Compound & Case & Theory & Result \\
\hline
[Sn(SO$_4$)(OH)$_2$(H$_2$O)$_3$] in aqueous solution & octahedral, singlet, ligand bound by 1 sulfuryl O; ligand, in any protonation state: sulfate & ωB97M-V/SMD//B3LYP-D4 with no outer waters & intrinsic atomic orbital (IAO) charge of the Sn atom 2.00 e; sum of IAO partial charges over the atoms of the SO$_4$ ligand -1.44 e; average IAO charge per hydroxide ligand -0.53 e; IAO group charge averaged over the water ligands 0.17 e; intrinsic atomic orbital (IAO) charge of the most positive hydrogen 0.454 e \\
aqueous [Sn(C6H5O7)(H2O)]⁻ & distorted seesaw, singlet, ligand bound by 1 alcohol O and 2 carboxyl O, protonated at carboxyl O; ligand, in any protonation state: citrate & ωB97M-V/SMD//B3LYP-D4 with no outer waters & intrinsic atomic orbital (IAO) charge of the Sn atom 1.12 e; intrinsic atomic orbital charge on the citrate ligand -2.19 e; net charge on the water ligand from IAO population analysis 0.07 e; intrinsic atomic orbital (IAO) charge of the most positive hydrogen 0.417 e \\
[SnF$_3$(OH)(H$_2$O)$_2$] in aqueous solution & octahedrally coordinated, singlet spin state & ωB97M-V/SMD//B3LYP-D4 with no outer waters & intrinsic atomic orbital (IAO) charge of the Sn atom 2.11 e; average IAO charge per F ligand -0.67 e; IAO partial charge of the OH ligand -0.54 e; IAO group charge averaged over the water ligands 0.21 e; intrinsic atomic orbital (IAO) charge of the most positive hydrogen 0.453 e \\
[Sn(OH)(H$_2$O)$_5$]3+ (solvent: water) & octahedrally coordinated, singlet spin state & ωB97M-V/SMD//B3LYP-D4 with no outer waters & intrinsic atomic orbital (IAO) charge of the Sn atom 2.11 e; IAO group charge averaged over the water ligands 0.27 e; IAO partial charge of the OH ligand -0.46 e; intrinsic atomic orbital (IAO) charge of the most positive hydrogen 0.471 e \\